{"compound": "monoclinic ZrO2", "space_group": "P21/c, No. 14", "system": "substitutional Fe impurity at the Zr site, charge -2, spin 2, about C1 symmetry, nucleus: Zr with 7 O at 1.96 to 2.34 Å, 3.87 Å from the atom with the most spin", "method": "DD-PBE0 on HSE06 geometries", "remark": "not checked against measurements", "CQ(⁹¹Zr) [MHz]": -21.7}
{"compound": "ordered Hf0.5Zr0.5O2", "space_group": "Pc, No. 7", "system": "Ta–Al defect pair (Ta(Hf)–Al(Zr)), polar orthorhombic phase, Hf and Zr in alternate (001) planes, charge +1, spin 1/2, about C1 symmetry, nucleus: Zr with 7 O at 2.04 to 2.30 Å, 3.67 Å from the atom with the most spin", "method": "PBEsol on HSE06 geometries", "remark": "not checked against measurements; a lower, rearranged state exists; the sign means little, as η is near 1", "CQ(⁹¹Zr) [MHz]": -18.5}